Simulation summary

| crystal | symmetry | system | functional | remark | lowest principal value of the force dipole tensor at defect charge q = +3, Fermi level at the top of the valence band (positive when it dilates the crystal) [eV] | second-largest principal value of the elastic dipole tensor Pij at q = +3 with the Fermi level at the valence band edge (positive sign for expansion) [eV] | maximum eigenvalue of the elastic dipole tensor Pij for q = +3 and EF = E_VBM (positive = expansive) [eV] |
|---|---|---|---|---|---|---|---|
| 4H-CSi | No. 186 | chlorine–oxygen defect pair (Cl_C–O_i), energetically preferred configuration in each charge state | r2SCAN | not checked against measurements | 11.4 | 29.3 | 48.1 |